Calculated properties

CHCH(O)CHC adsorbed on the Ru (0001) facet was studied in optB88-vdW//rev-vdW-DF2 (remark: the same calculation in rev-vdW-DF2 missed its lab check), where its formation energy (against CH4(g), H2O(g) and H2(g)) equals 4.28 eV.
O adatom on the Mo(110) surface with an initial Cl areal density of 5.3 nm⁻² (1.12 nm² cell) was studied in optB88-vdW//rev-vdW-DF2 (remark: the same calculation in rev-vdW-DF2 missed its lab check on clean surfaces), where its formation energy (against H2O(g) and H2(g)) equals -1.52 eV and its change in adsorption energy from the clean surface (positive if weaker) equals 0.39 eV.
Within HSE06 (relaxed in HSE06), interstitial Cl in amorphous InGaZnO4 of low density (5.24 g/cm³) (at a site where it rests at charge -1 as a chloride ion, with Cl bonded to Zn at 2.31 Å, Zn at 2.53 Å, Fermi level at the conduction band minimum, against ½Cl2) (remark: a learned potential made the glass; not checked against measurements; one site in one model) is found to have a formation energy (charge -1) of -1.86 eV.
Within optB88-vdW//rev-vdW-DF2, SiI$_2$OH adspecies on the Si termination of tetragonal MoSi$_2$(112) (remark: the same calculation in rev-vdW-DF2 missed its lab check; some starts fell apart, so it may be short-lived) is found to have a formation energy (against H2O(g), SiH4(g), HI(g) and H2(g)) of -3.65 eV.
CH2C(O)CHC(CH2)O adsorbed on Rh(111) precovered with 6.0 O per nm² (1.01 nm² cell) was studied in r2SCAN+rVV10//rev-vdW-DF2 (remark: the same calculation in rev-vdW-DF2 missed its lab check on clean surfaces; the slab's lower magnetic state isn't used), where its formation energy (against CH4(g), H2O(g) and H2(g)) equals 5.51 eV and its change in adsorption energy from the clean surface (positive if weaker) equals 0.75 eV.
Within hybrid DFT (HSE06), a V_O+2H complex in a-InGaZnO (In:Ga:Zn = 2:1:1) (mean over sites, Fermi level at the conduction band minimum, against ½O2 and ½H2) (remark: a learned potential made the glass; not checked against measurements) is found to have a formation energy (charge +2) of 2.67 eV and a formation energy (charge 0) of 3.96 eV.
F_O in amorphous In-Ga-Zn-O (In:Ga:Zn = 1:2:1) (at an O site originally bonded to Ga at 1.84 Å, Ga at 1.93 Å, In at 2.10 Å, Zn at 2.30 Å, Fermi level at the conduction band minimum, against ½F2 and ½O2) was studied in DFT (r2SCAN) (remark: a learned potential made the glass; not checked against measurements; one site in one model; in a larger cell the conduction band may take its electrons), where its formation energy (charge -1) equals 0.44 eV.
TiCl adspecies on the Si termination of C54 TiSi$_2$(111) was studied in optB88-vdW//rev-vdW-DF2 (remark: the same calculation in rev-vdW-DF2 missed its lab check), where its formation energy (against Ti(s), HCl(g) and H2(g)) equals -2.45 eV.
Within HISS, F on O's site in amorphous In-Ga oxide (In:Ga = 1:1) (at an O site originally bonded to In at 2.05 Å, In at 2.06 Å, In at 2.09 Å, Fermi level at the conduction band minimum, against ½F2 and ½O2) (remark: a learned potential made the glass; not checked against measurements; one site in one model; the ion has left its site, so it's more like an interstitial near a neutral vacancy) is found to have a formation energy (charge -1) of 0.26 eV.